Simulation summary

| crystal | case | functional | smallest eigenvalue of the on-site force-constant matrix of H [eV/Å²] | on-site IFC of H (intermediate axis) [eV/Å²] | on-site force constant of H along the stiffest direction [eV/Å²] |
|---|---|---|---|---|---|
| zinc-blende BN | hydrogen on the nitrogen site (H_{N}), charge state 0, optimized geometry with off-center H | DFT-r2SCAN | 4.5 | 4.5 | 36.1 |